Simulation summary

C$_2$H$_6$* dissociation to 2 CH$_3$* on Ni(111)
functional: rev-vdW-DF2
remark: this method missed its lab check
forward barrier E$_a$,fwd, referenced to the adsorbed reactant: 2.12 eV
energy of the activated complex relative to the reactant in the gas phase: 1.88 eV